Simulation summary

When OH_ads → H_ads + O_ads on the (0001) surface of ruthenium is calculated with r2SCAN+rVV10//rev-vdW-DF2 (remark: not checked against measurements), the reaction energy at infinite separation of the adsorbed species is -0.81 eV.

We ran optB88-vdW//rev-vdW-DF2 on MoBr2* → MoBr* + Br* on Mo(110) precovered with 23.2 B/nm² (1.12 nm² cell) (remark: this method puts whole depositions too far uphill) and found that its reaction energy at infinite separation of the adsorbed species is -0.40 eV.